DFT results

Task: estimate the r2SCAN result for SrCuCmS3 in Cmcm, orthorhombic.
Answer: nearest neighbours (Cu–S) 2.32 Å, nearest neighbours (Cm–S) 2.79 Å and nearest neighbours (Sr–S) 3.00 Å

Q: What does r2SCAN give for AuSr6Ba2 in Fm-3m, cubic?
A: The nearest neighbours (Sr–Au) is 3.11 Å and the nearest neighbours (Ba–Sr) is 4.42 Å.

Task: estimate the r²SCAN+U result for Ni6La12O25 in C222, orthorhombic.
Answer: nearest neighbours (Ni–O) 1.94 Å and nearest neighbours (La–O) 2.30 Å

Q: What does r²SCAN+U give for Nb2MnO6 in Pbcn, orthorhombic?
A: The nearest neighbours (Nb–O) is 1.80 Å and the nearest neighbours (Mn–O) is 2.14 Å.